Simulation summary

r²SCAN gives an O atom (neighbours Ga at 1.86 Å (which has 3 O), Zn at 2.01 Å (4 O), In at 2.22 Å (5 O); 3.04 Å from the defect) at an O vacancy (charge +1; the missing O was bonded to 2 In and 1 Ga; nearest metals Ga at 1.8 Å, In at 2.3 Å, In at 2.6 Å, Zn at 2.7 Å and Ga at 3.1 Å) in amorphous InGaZnO4 of low density (4.75 g/cm³) (remark: not checked against measurements; a learned potential made the glass; this form is never the stable one in HSE06) a Fermi contact coupling A_iso of ¹⁷O of -41.0 MHz, a smallest-magnitude principal component of the oxygen-17 hyperfine interaction of -28.3 MHz, a ¹⁷O hyperfine tensor eigenvalue of second-largest magnitude of -28.8 MHz and a ¹⁷O hyperfine tensor eigenvalue of greatest magnitude of -65.9 MHz.